DFT results

r2SCAN ΔSCF on r2SCAN+rVV10 geometries predicts that a surface N atom (bonded to 2 Si, and to Mg of the adsorbate; 1.5 Å below the adsorbate-free surface's top heavy atom) beside the adsorbed product of the step N-H* + MgCp2 → N-Mg(C5H5)* + CpH on (0001) surface of β-Si$_3$N$_4$ with NH$_2$ and NH coverages of 6.0 and 6.0 nm⁻² (adsorbed at an areal density of 0.67/nm²) (remark: its lab check passed, but had no case like this; the product may have lower forms) has a BE(N 1s) relative to E$_{vac}$ of the surface prior to adsorption (single-line experimental calibration) of 399.21 eV, a ΔBE(N 1s) vs. the substrate peak of -1.21 eV, a N 1s BE shift from the substrate line (initial-state part only) of -1.28 eV and a relaxation contribution to the N 1s chemical shift with respect to the substrate peak of 0.07 eV.